crystal	symmetry	case	functional	remark	surface energy γ [J m-2]
ErSi	Pnma	(010) surface	r²SCAN	-	1.3
Sr3Rh2Sn7	Cmmm, #65	(131)-oriented surface	r²SCAN	-	0.7
Y5InTe4	I4/m, #87	(310)-oriented surface	r2SCAN+rVV10	-	0.7
BaSrNdSbO6	F-43m, #216	(111)-oriented surface	r²SCAN	perhaps lowered by a distortion	1.4
CaSc16Al47	I4/mmm, #139	(101)-oriented surface	r²SCAN	-	1.2
Hf2Cu2In	P4_2/mnm, #136	(101)-oriented surface	r²SCAN	-	1.8
NdGaSi	I4_1md, #109	(105)-oriented surface	r2SCAN+rVV10	-	1.3
Co4Rh	P21/m	(010) surface	r²SCAN	-	2.1
BiSc4Te3	P-6m2, #187	(10-10)-oriented surface	r2SCAN+rVV10	-	0.9
CeIrZn2	Cmcm, #63	(010)-oriented surface	r²SCAN	-	1.4
TaSe7F48	R-3	(02-21) surface	r2SCAN+rVV10	may be polar	0.1
MoZn5	Immm, #71	(001)-oriented surface	r²SCAN	-	1.5
CsGaS2-mC16	C2/c	(110) surface	r²SCAN	-	0.1
Y3BiS6	P2_1/m, #11	(001)-oriented surface	r²SCAN	-	0.4
CoNi7Si8	P-1	(1-11) surface, no spin	r²SCAN	-	1.9
Hf2GaC	P63/mmc	(0001) surface	r²SCAN	-	2.2
TiMoGe	Pnma, #62	(101)-oriented surface	r²SCAN	-	2.1
PdGa3(NO2)4(NO3)16	C2	(11-2) surface	r2SCAN+rVV10	perhaps lowered by a distortion	0.3
Mn2FeSi	F-43m	(111) surface	r²SCAN	-	2.3
Ca2Al7	R-3m	(10-17) surface	r²SCAN	-	0.9
ZnGaAlTe4	I-4, #82	(102)-oriented surface	r²SCAN	-	0.4
InTeS	P2_1/c, #14	(011)-oriented surface	r2SCAN+rVV10	-	0.4
chalcopyrite ZnGeAs2	-	(211)-oriented surface	r²SCAN	-	0.8
Sc2Ni3Ir	R-3m, #166	(01-15)-oriented surface, nonmagnetic calculation	r²SCAN	-	2.1